Simulation summary

Ti6N (Cmmm, No. 65) / MS-PBEl / DOS within ~0.2 eV of EF: 0.690 states/eV per atom
BaYTe2 (P4/mmm) / GGA-PBEsol / DOS within ~0.2 eV of EF: 0.429 states/eV per atom / Fermi velocity averaged over the Fermi surface: 6.325 10⁵ m/s / isotropic shear modulus μ (Hill approximation): 23.74 GPa / aggregate Young's modulus Y (VRH): 60.96 GPa / c11: 75.90 GPa / c12: 56.50 GPa
YPt2Li (I4/mmm), on the lattice of YPt2Cu / HSE / DOS within ~0.2 eV of EF: 0.374 states/eV per atom / Fermi velocity averaged over the Fermi surface: 6.531 10⁵ m/s
Ti2VAlN2 (Imm2, No. 44) / HISS (remark: doubtful: the average over energy may be far from the value at the Fermi level itself, and can even change the other way) / DOS within ~0.2 eV of EF: 0.382 states/eV per atom
TaPd3 (Pmmn, No. 59), using the TaNi3 cell parameters / DFT-LDA / DOS within ~0.2 eV of EF: 0.421 states/eV per atom
Zr2CuSn (P4/mmm, No. 123) / r²SCAN / DOS within ~0.2 eV of EF: 0.769 states/eV per atom / Fermi velocity averaged over the Fermi surface: 3.681 10⁵ m/s / intraband plasma frequency ωp (isotropic average): 4.445 eV / ħω_p,ab: 4.664 eV / intraband plasma frequency ωp (E ∥ c): 3.972 eV / orientationally averaged ρλ figure of merit: 11.20 10⁻¹⁶ Ω m²
Ru5Ag3 (Amm2, No. 38) / DFT-LDA / DOS within ~0.2 eV of EF: 1.085 states/eV per atom
TaAlB4 (P6/mmm, No. 191) / HSE12s / DOS within ~0.2 eV of EF: 0.111 states/eV per atom / isotropic shear modulus μ (Hill approximation): 191.2 GPa / aggregate Young's modulus Y (VRH): 455.0 GPa / c11: 705.7 GPa / c12: 115.0 GPa / c13: 39.96 GPa
YScCu2Ge2 (P3m1, No. 156) / DFT-LDA / DOS within ~0.2 eV of EF: 0.197 states/eV per atom
AgAuS2 (C2/m, No. 12), [100] axis strained uniaxially by -1% / rVV10 / DOS within ~0.2 eV of EF: 0.116 states/eV per atom / E_strain: 0.157 meV per atom / uniaxial stress σ (positive in tension): -0.222 GPa
LaCuTe (P4/nmm), on the lattice of LaAuTe / WC / DOS within ~0.2 eV of EF: 0.202 states/eV per atom
Ru2GeSb (Pmc21) / SOGGA11 / DOS within ~0.2 eV of EF: 0.377 states/eV per atom
Pt2CuAl (P4mm) / r²SCAN+SOC / DOS within ~0.2 eV of EF: 0.334 states/eV per atom / Fermi velocity averaged over the Fermi surface: 5.154 10⁵ m/s
V3Mn2Fe (P4/mmm, No. 123) / DFT-LDA / DOS within ~0.2 eV of EF: 0.895 states/eV per atom / electron spin polarization in an energy window around EF: 26.26 % / highest spin moment of any atom: 0.377 Bohr magnetons
TaMoAs2 (Imm2), -2% biaxial strain in the (100) plane / rSCAN / DOS within ~0.2 eV of EF: 0.338 states/eV per atom / Fermi velocity averaged over the Fermi surface: 4.969 10⁵ m/s / E_strain: 13.54 meV per atom / average in-plane normal stress (+ tensile, − compressive): -6.434 GPa
α-tin, (110) biaxial strain, ε = +0.5% / GGA-PBEsol / DOS within ~0.2 eV of EF: 0.074 states/eV per atom / E_strain: 0.390 meV per atom / average in-plane normal stress (+ tensile, − compressive): 0.371 GPa
BaWF6 (Fm-3m), -2% uniaxial strain along [001] / r²SCAN (remark: doubtful: the average over energy may be far from the value at the Fermi level itself, and can even change the other way) / DOS within ~0.2 eV of EF: 1.954 states/eV per atom
bismuth-I, (11-20) biaxial strain, ε = -0.8% / HSE / DOS within ~0.2 eV of EF: 0.046 states/eV per atom / E_strain: 0.968 meV per atom / average in-plane normal stress (+ tensile, − compressive): -0.513 GPa
ScPt2Zn (I4/mmm) / LDA (VWN) / DOS within ~0.2 eV of EF: 0.291 states/eV per atom / Fermi velocity averaged over the Fermi surface: 7.358 10⁵ m/s
Sc2AsSe (P4/mmm, No. 123) / r²SCAN / DOS within ~0.2 eV of EF: 0.395 states/eV per atom / Fermi velocity averaged over the Fermi surface: 6.260 10⁵ m/s / intraband plasma frequency ωp (isotropic average): 4.635 eV / ħω_p,ab: 4.598 eV / intraband plasma frequency ωp (E ∥ c): 4.708 eV / orientationally averaged ρλ figure of merit: 15.64 10⁻¹⁶ Ω m²
iron chromium sulfide (FeCr2S4) (C2/m, No. 12), under an applied pressure of 6 GPa / AM05 / DOS within ~0.2 eV of EF: 0.677 states/eV per atom
Ta3MoC4 (Pmmm) / SOGGA / DOS within ~0.2 eV of EF: 0.384 states/eV per atom
NiAu3 (I4/mmm) / OFR2 / DOS within ~0.2 eV of EF: 0.577 states/eV per atom / energy relative to the P4/mmm phase: 41.24 meV per atom
AgSb (I41/amd) / HSE / DOS within ~0.2 eV of EF: 0.368 states/eV per atom